DFT results

According to r²SCAN+rVV10, RbAuI2 [C2/m] has a density of 5.64 g/cm³, an energy above competing phases of 84 meV/atom and a cohesive energy of 2.70 eV/atom. At the r²SCAN+D4 level, AgAsS [Pnma] shows a density of 5.16 g/cm³ and an energy above competing phases of 24 meV/atom. According to r2SCAN, CaGaPd2 [Fm-3m] has a density of 7.71 g/cm³, an energy above competing phases of 195 meV/atom, a cohesive energy of 3.89 eV/atom and a states at Fermi level of 0.49 per eV per atom. At the r2SCAN level, BiFO [Pbcm] shows a density of 9.16 g/cm³, an energy above competing phases of -25 meV/atom and a cohesive energy of 3.95 eV/atom. In experiments on BiFO (zavaritskite, P4/nmm), the density is 9 g/cm³ (measured specific gravity). At the rev-vdW-DF2 level, CsCl-type FH4N shows a density of 1.75 g/cm³ and an energy above competing phases of 12 meV/atom. Experiment gives FH4N (solid, P63mc) a density of 1.009 g/cm³ (298 K, hexagonal). At the r2SCAN level, baddeleyite-type FLuO shows a density of 8.74 g/cm³, an energy above competing phases of -21 meV/atom and a cohesive energy of 6.83 eV/atom. According to r²SCAN+rVV10, BaGa2H2 [P-3m1] has a density of 5.39 g/cm³, an energy above competing phases of -95 meV/atom, a cohesive energy of 3.17 eV/atom and a states at Fermi level of 0.04 per eV per atom. At the r2SCAN level, AlGe2Li3Sc3 [P-62m] shows a density of 3.35 g/cm³, an energy above competing phases of 31 meV/atom, a cohesive energy of 3.70 eV/atom and a states at Fermi level of 0.18 per eV per atom. According to r2SCAN, C4MoSc2Ta [Imma] has a density of 7.56 g/cm³, an energy above competing phases of 19 meV/atom, a cohesive energy of 7.14 eV/atom and a states at Fermi level of 0.33 per eV per atom. At the r²SCAN+rVV10 level, BrCl2Ge2La3 [C2/m] (spin-unpolarized) shows a density of 5.20 g/cm³, a cohesive energy of 4.94 eV/atom and a states at Fermi level of 0.304 per eV per atom. According to r2SCAN, AlOsTa [P4/nmm] has a density of 14.47 g/cm³, an energy above competing phases of 22 meV/atom, a cohesive energy of 7.08 eV/atom and a states at Fermi level of 0.31 per eV per atom. At the r2SCAN level, PdSr [Cmcm] shows a density of 5.94 g/cm³, an energy above competing phases of -13 meV/atom, a cohesive energy of 3.55 eV/atom and a states at Fermi level of 0.24 per eV per atom.